Computed values

With scalar-relativistic CCSD(T), we obtain for a free pair of neutral aluminum and germanium atoms (lowest-energy electronic solution found, vs. two non-interacting atoms) (remark: not checked against measurements) an interaction energy (1.8 Å apart) of 1.086 eV, an interaction energy (2 Å apart) of -0.969 eV and an interaction energy (2.2 Å apart) of -1.997 eV.
Calculations on P/CoAl(110) adlayer system with atomic P on the mixed Al/Co termination (surface cell area 0.91 nm²) with RPBE//rev-vdW-DF2 (remark: not checked against measurements; may include the slab's own magnetism) yield a mean formation energy per adsorbate (5.5 per nm², against PH3(g) and H2(g)) of -1.07 eV.
Calculations on 2H-MoSe2 (P63/mmc) with P on 2.08% of the Se sites (6.7×10²⁰ cm⁻³) (bulk layered crystal, periodic array of neutral dopants, at the undoped r2SCAN+rVV10 lattice, no spin-orbit coupling) with TASK on r2SCAN+rVV10 geometries (remark: not checked against measurements) yield a shift of the valence band edge on doping (aligned at the host's cores) of 0.134 eV, a spectral weight kept by the valence band edge of 86 %, a share of the valence band edge on P of 6.0 %, a shift of the conduction band edge on doping (aligned at the host's cores) of 0.030 eV, a spectral weight kept by the conduction band edge of 98 % and a share of the conduction band edge on P of 0.2 %.
With r2SCAN+rVV10, we obtain for antipolar orthorhombic (Pbca) ZrO2 doped with 6.25 cat.% Sc, charge-compensated by oxygen vacancies on 1.56% of the O sites (on a (001) polar-phase template at +1% epitaxial strain, in its own energetically favored orientation, one Zr30Sc2O63 quasirandom configuration) (remark: not checked against measurements) an energy relative to the polar Pca21 film of -13.8 meV per formula unit.
With CCSD(T)//PBE0-D3(BJ), we obtain for the gas-phase reaction Al(N(CH3)2)(C2H5)2 → Al(N(CH3)2)(C2H5) + C2H5 (remark: not checked against measurements) a reaction enthalpy at 298 K of 321.0 kJ/mol.
Calculations on an In atom (bonded to 5 O; to 6 O without the defect; 4.00 Å from the defect) at interstitial H (charge -1; as H on metal; nearest metals Zn at 1.6 Å, Zn at 1.8 Å, Zn at 2.3 Å, Zn at 3.1 Å and In at 3.3 Å) in amorphous oxide of In and Zn in the atomic ratio 1:2 with r2SCAN (remark: such values missed their lab check, which had only other elements; a learned potential made the glass; usually not the lowest form at this charge; includes a lasting rearrangement of the glass) yield a quadrupole coupling C_Q of ¹¹⁵In of 175 MHz and a field-gradient asymmetry η of 0.12.
Calculations on one Cl2 molecule in B/P co-doped amorphous silica (3 B and 2 P per 14 Si, Si28B6P4O75 supercell) (site of lowest insertion energy in one supercell, nearest atom of the unperturbed glass 3 Å from its center, tightest contact Cl–O 2.94 Å, thermal motion neglected) with r2SCAN+rVV10 (remark: the glass is a bond-switching model) yield a Bader charge of the molecule of 0.00 e, a bond length in the molecule of 1.989 Å, a largest displacement of an atom of the glass of 0.11 Å and a strain energy of the glass of 0.03 eV.
Calculations on O2CH⁻ formation from gaseous Cu(O2CH)2 by electron-induced ion-pair dissociation, leaving Cu(O2CH)⁺ with PBE0-D3(BJ)//ωB97X-D3(BJ) (remark: not checked against measurements) yield a thermochemical threshold energy at 0 K of 9.02 eV.
With transition-state theory on HSE06-D3(BJ)//r2SCAN+rVV10, we obtain for the reaction Ru(dmbd)(CO)2* + H2 → Ru(dmbd)(CO)(H2)* + CO on a-TiO2 with 4.1 OH groups per nm² after chemisorption of Ru(DMBD)(CO)3 as Ru(DMBD)(CO)2* with loss of CO (cell footprint 1.46 nm², gas pressure set to 10 Pa) (remark: not checked against measurements; one patch of a glass that a learned potential made; the ligand could probably leave far faster unaided; with estimated vibrations) a log10 of the rate constant of the reaction from the adsorbed state in s⁻¹ (250 °C) of -2.9.
Calculations on the ligand transfer F* + BCl3 → Cl* + BFCl2, which hands Cl to a top Al atom (originally bonded to 6 F; already with 1 Cl in place of as many F) on sixfold-coordinated site on the α-AlF3 (01-12) surface (1.92 nm² surface cell) with r2SCAN+rVV10 (remark: the ligand ends on another atom) yield a Cl-Al distance in the product between the atoms that were meant to bond of 4.60 Å.
With LAK on r2SCAN geometries, we obtain for In2O3 (Ia-3) with Nb on 3.12% of the In sites (9.5×10²⁰ cm⁻³) (periodic array of neutral dopants, site beside 6 O, at the undoped r2SCAN lattice, site symmetry 2, no spin-orbit coupling) (remark: not checked against measurements; another form is close in energy, and other methods may prefer it) a Fermi level above the conduction band edge of 1.486 eV.
With r2SCAN+rVV10//rev-vdW-DF2, we obtain for SiCl3F(ads) → SiCl2F(ads) + Cl(ads) on tetragonal MoSi2(110) (Mo/Si termination) (remark: the same calculation in rev-vdW-DF2 missed its lab check; the saddle has no imaginary mode on a rigid slab; the barrier may be too low, as DFT didn't follow the whole path) an activation barrier from the adsorbed reactant of 0.47 eV and an energy of the transition state relative to the gas-phase reactant of -1.17 eV.
Calculations on the antipolar Pbca phase of Hf0.5Zr0.5O2 with 6.25% Ce substitution on the cation sublattice (no applied stress, one SQS realization with cell contents Hf15Zr15Ce2O64) with r2SCAN+rVV10 yield a volume per cation site of 33.75 Å³.
With PBE0-D3(BJ)//ωB97X-D3(BJ), we obtain for the gas-phase dissociation Ru(dmae) → Ru + dmae (dmae: 2-dimethylaminoethoxo) (remark: not checked against measurements; a ground state's spin is unsure; an atom's spin-orbit lowering may be too small) a bond dissociation energy at 0 K of 2.93 eV.
With r2SCAN+rVV10, we obtain for the reaction Hf(NMe2)4 → C8H23HfN4* + H* (by C-H scission; Hf(NMe2)4 = tetrakis(dimethylamido)hafnium) at a full inhibitor layer of 2,2,6,6-tetramethyl-3,5-heptanedione (enol) (bound by Hthd → C11H19O2* + ½ H2; 1.3 per nm²) on clean copper (111) surface (1.48 nm² supercell) (remark: the inhibitors move aside, over an unknown barrier) a reacting C-H distance at the transition state of 2.00 Å, a reacting H-Cu distance at the transition state of 1.73 Å and a reacting C-Cu distance at the transition state of 2.82 Å.
With HSE06, we obtain for Ta on Hf's site in HfZrO4 (Cmmm) (remark: spin-orbit coupling matters here, and is left out; less sure for a partly filled d or f shell; a charge may not be stable; the carriers may be the host's own; the host's gap may be too narrow; this method missed its lab check) a transition level above valence band (0/-3) of 5.14 eV and a transition level below conduction band (0/-3) of 0.18 eV.
With RPBE//r2SCAN+rVV10, we obtain for the reaction Hf* + 4 Cl* + CH4(g) → Hf vacancy + HfCl3(CH3)(g) + HCl(g) at a top Hf atom (originally bonded to 4 O and 3 Cl) on chlorinated monoclinic HfO2(-111), with 9.2 Cl per nm² (1.31 nm² cell) (remark: r2SCAN+rVV10 missed its lab check on which materials etch; includes the strain of a crowded layer; may include a rearrangement of the surface) an overall reaction energy per atom removed of -0.43 eV.
With DD-PBE0 on HSE06 geometries, we obtain for a pair made of a B dopant on a Si site and a C dopant on an O site (B_Si–C_O) in low quartz (silica) (charge 0, spin 1/2, about C1 symmetry, nucleus: Si with 3 O at 1.62 to 1.63 Å and 1 C at 1.85 Å, 1.85 Å from the atom with the most spin) a net spin on the atom (in its Voronoi cell) of 0.029 electrons.
With LAK on r2SCAN geometries, we obtain for an In atom (bonded to 5 O; 3.52 Å from the defect) at interstitial H (charge +1; as a hydroxyl; nearest metals Ga at 2.4 Å, Zn at 2.5 Å, Ga at 2.5 Å, Ga at 2.8 Å and In at 2.9 Å) in amorphous In-Ga-Zn-O (In:Ga:Zn = 2:2:1) (remark: such values missed their lab check, which had only other elements; a learned potential made the glass; includes a lasting rearrangement of the glass) a quadrupole coupling C_Q of ¹¹⁵In of 306 MHz.
With RPBE//rev-vdW-DF2, we obtain for dissociation of adsorbed Si2H6 into 2 adsorbed SiH3 on Mo(110) at a F precoverage of 10.7 nm⁻² (surface cell area 1.12 nm²) (remark: the layer has a lower arrangement that the search missed; any barrier to entering the layer is left out; only an estimate, as no saddle converged; further bonds break past the saddle) an energy of the transition state relative to the gas-phase reactant of 1.09 eV.
With B2GP-PLYP-D3(BJ)//ωB97X-D3(BJ), we obtain for the gas-phase dissociative electron attachment e⁻ + i-C3F7OCH3 → CH3OCFCF3⁻ + CF3 (parent molecule: heptafluoroisopropyl methyl ether) (remark: not checked against measurements) a thermochemical threshold energy at 0 K of 2.22 eV.
Calculations on the gas-phase dissociative electron attachment e⁻ + SiCl(OMe) → SiCl⁻ + OCH3 with B2GP-PLYP-D3(BJ)//ωB97X-D3(BJ) (remark: not checked against measurements) yield a thermochemical threshold energy at 0 K of 3.64 eV.
Calculations on the reaction RuO4 → RuO3* + O* at a full inhibitor layer of methanethiol (bound by MeSH → CH3S* + ½ H2; 6.3 per nm²), less one molecule per cell, on bare Ru(0001) (1.57 nm² cell, gas at 10 Pa) with transition-state theory on rev-vdW-DF2//r2SCAN+rVV10 (remark: not checked against measurements; from a constrained structure, not a true saddle; its electronic state is in doubt; the inhibitors move aside, over an unknown barrier; with estimated vibrations) yield a log10 of the net rate per site in s⁻¹, ignoring competing reactions (150 °C) of 4.3, a log10 of the net rate per site in s⁻¹, ignoring competing reactions (250 °C) of 4.3 and a log10 of the net rate per site in s⁻¹, ignoring competing reactions (350 °C) of 4.2.
With r2SCAN, we obtain for a pair made of an As dopant on a N site and a N vacancy defect (As_N–Vac_N) in wurtzite gallium nitride (P63mc) (defect charge of +1) a Bader charge of Ga (one atom 3.7 Å from the defect's centre) of 1.42 e, a Bader charge of N (one atom 4.1 Å from the defect's centre) of -1.59 e, a Bader charge of N (mean over 2 atoms 4.2 Å from the defect's centre) of -1.60 e and a Bader charge of N (one atom 4.7 Å from the defect's centre) of -1.60 e.